Computed values

According to HSE06 on r2SCAN geometries, Zn_Al at the Al core of the 30° Shockley partial dislocation in aluminum antimonide (space group F-43m) (Burgers vector 1/6⟨112⟩, line along ⟨110⟩, glide plane (111), core structure: glide set, with its core atoms paired along the line, one defect per 17.5 Å of line) (remark: not checked against measurements; includes the potential of a charged line, which depends on the cell) has an ε(+1/-1) − E_VBM,bulk at the core of 0.80 eV. According to r2SCAN meta-GGA, interstitial C at the Si-core 90° Lomer dislocation in silicon carbide (space group F-43m) (Burgers vector 1/2⟨110⟩, line along ⟨110⟩, glide plane (001), core structure: 5/7 ring, one defect per 12.3 Å of line) (remark: not checked against measurements; the crystal between the cell's cores is strongly sheared) has an ε(+2/+1) − E_VBM,bulk at the core of 0.40 eV, an ε(+1/0) − E_VBM,bulk at the core of 0.91 eV, a +2/+1 charge-state transition energy in the bulk crystal, away from the dislocation, referenced to the bulk valence band edge of 0.69 eV and a +1/0 charge-state transition energy in the bulk crystal, away from the dislocation, referenced to the bulk valence band edge of 1.31 eV. At the r2SCAN meta-GGA level, Mo interstitial at the vacancy-type Frank partial in silicon (space group Fd-3m) (Burgers vector 1/3⟨111⟩, line along ⟨110⟩, fault plane (111), core structure: 5/7 ring, with every atom fourfold, one defect per 15.4 Å of line) (remark: not checked against measurements) shows a +1/0 charge-state transition energy in the bulk crystal, away from the dislocation, referenced to the bulk valence band edge of 0.08 eV. According to r2SCAN meta-GGA, In-site Ni at a perfect 60° dislocation with In core in indium phosphide (space group F-43m) (Burgers vector 1/2⟨110⟩, line along ⟨110⟩, glide plane (111), core structure: glide set, with a 5/7 ring and a single period, one defect per 16.7 Å of line) (remark: not checked against measurements) has an ε(0/-1) − E_VBM,bulk at the core of 0.67 eV and a 0/-1 charge-state transition energy in the bulk crystal, away from the dislocation, referenced to the bulk valence band edge of 0.40 eV. At the r2SCAN meta-GGA level, calcium on the aluminum sublattice at a threading screw dislocation with b = [0001] in aluminum nitride (space group P63mc) ([0001] Burgers vector, [0001] line, energetically preferred core among those found, defect–defect distance along the line 10.0 Å) (remark: not checked against measurements) shows an ε(0/-1) − E_VBM,bulk at the core of 1.59 eV, a +1/0 charge-state transition energy in the bulk crystal, away from the dislocation, referenced to the bulk valence band edge of 0.11 eV and a 0/-1 charge-state transition energy in the bulk crystal, away from the dislocation, referenced to the bulk valence band edge of 0.57 eV.